DFT results

compound  space group  case  method  result
CuBe4Al  F-43m  -  DFT-PBEsol  resistivity at 300 K 10 μΩ cm
ordered WP2Te0.5Se1.5  No. 6  wavelength: 630, thickness: 500, diameter: 5, bias: 0, gap: HSE06, bands: semilocal  a photodiode's simulation (drift-diffusion, with HSE06's gap and AMSET on r2SCAN's bands)  photodiode bandwidth 18.00 GHz; quantum efficiency at 630 nm 75 %; bandwidth-efficiency product 13.54 GHz; saturation current density 3384.6 A/cm²